First-principles data

r²SCAN+rVV10 gives InSn₂Bi [I4̄2d] a real part of the dielectric function at 633 nm of 12 and an optical dielectric constant (imaginary part, 633 nm) of 15.